Simulation summary

1. CuI (space group F-43m), in tension along [100], other stresses relaxed: r²SCAN (remark: past the first instability in r2SCAN) min. Cu-I distance at max. stress (neighbors defined at zero strain) 3.13 Å, maximum Cu–I bond length at peak stress (bonds as defined in the unstrained crystal) 3.13 Å